DFT results

At the PBEsol level, monoclinic V9Ir (space group C2/m) shows a shortest nearest-neighbor distance of 2.503 Å.
According to HSE06, monoclinic Sc2Te3 (space group C2/c) has a shortest nearest-neighbor distance of 2.887 Å.
According to r2SCAN, monoclinic Sc3In2Se6 (space group C2/m) has a shortest nearest-neighbor distance of 2.688 Å.
According to r2SCAN, monoclinic Pt3Ni7 (space group C2/m) has a shortest nearest-neighbor distance of 2.520 Å.